Calculated properties

GFN1-xTB (tight binding) run on zinc-blende BP, -1.5% strain along [110], no Poisson relaxation finished: calculated bandgap energy = 1.96 eV; vs experiment: unstrained BP (F-43m): band gap 2.0 eV (298 K)